Computed values

Q: What does PET-OMAD-S (machine-learned potential) give for TaNb3 (Fm-3m)?
A: The isotropic shear modulus μ (Hill approximation) is 20.84 GPa, the Hill-averaged Young's modulus is 59.81 GPa, the highest phonon frequency at q = 0 for the cell used in the calculation is 206.2 1/cm, the enthalpy of mixing ΔH_mix with respect to pure Im-3m niobium and Im-3m tantalum is 4.155 meV atom⁻¹, the Poisson's ratio (Hill) is 0.435 and the longitudinal wave velocity of the polycrystalline aggregate is 4.087 km/s.

Q: What does r²SCAN give for HfTi3N4 (P4/mmm)?
A: The average volume per atom is 10.1 Å³/atom.